Computed values

ordered PtS0.5SeTe0.5 (Pm), neutral vacancy on the selenium sublattice (V_Se) (site 1 of 4), 24-atom cell; r²SCAN+D3(BJ); density of states within about 0.4 eV of the Fermi level 0.296 states/eV per atom
BiSb3S3Te3 (Pm), atomically thin sheet, 2 layers; HISS+SOC (remark: doubtful); electron affinity 4.6 eV
Mg4Pd2Sn5 (P2/m), gallium dopant on a tin site (Ga_Sn) (site 2 of 3), 1 in 15; DFT (r2SCAN) (remark: doubtful); substitution energy 0.0 eV
(110)-oriented MoFe2Al surface (Fm-3m), 6.1 Å film; DFT (PBEsol) (remark: not the ground state); surface energy 2.6 J/m2
tetragonal SrHfO3 (I4/mcm), Cu substituting for Hf, 1 in 6; r²SCAN+rVV10; net spin moment of the cell 1 μB; largest spin moment on one atom 0.599 μB
Mg8Ru3RhIr2Au2 (Pm); DFT (r2SCAN); mean distance from Rh to its 8 nearest neighbours 2.703 Å; mean distance from Ru to its 8 nearest neighbours 2.708 Å
RbTaSBr4 (C2), neutral interstitial oxygen (O_i), 28-atom cell, from the pure elements; r²SCAN+D3(BJ); defect formation energy -1.1 eV
LaSc3As4Te4 (Pm); DFT (PBEsol); energy of mixing from ScAsTe and LaAsTe in the Pnma structure 25.11 meV/atom
LaAg2CdIn (P4/mmm); MACE-MPA-0 (machine-learned potential) (remark: doubtful: it relaxed to a cell whose proportions differ from the given one's by over 8%); elastic constant C11 50.49 GPa; elastic constant C12 58.16 GPa; elastic constant C13 56.60 GPa; elastic constant C33 62.73 GPa; elastic constant C44 -4.28 GPa; highest zone-centre vibration of the computed cell 157.7 cm⁻¹
ordered Cs3PSe2.5S0.5 (Cm); SevenNet-0 (machine-learned potential); volume 41 Å³/atom
V6WGe (Pm-3), neutral vacancy on the germanium sublattice (v_Ge), 32-atom cell, from the pure elements; DFT (PBEsol); defect formation energy 5.0 eV
(10-10)-oriented Ag5Al surface (P-62m), 12.8 Å film; PET-OMat-S (machine-learned potential); surface energy 0.9 J/m2